[r²SCAN+rVV10] unpassivated Si(111) surface in the 2×2 adatom–rest-atom structure, surface Si atom (bonded to 3 Si, and to C of the adsorbate; 1.1 Å below the adsorbate-free surface's top heavy atom; one of 2 alike) beside reacted InMe3 (split into CH3In (on Si) and 2 × CH3 (on Si)), θ = 0.65 nm⁻² (remark: the real surface's full reconstruction is left out; other products may be lower): smallest bond length d(Si–Si) = 2.37 Å, longest Si–Si bond length = 2.40 Å, distance from surface Si to the bonded C atom of the adsorbate = 1.89 Å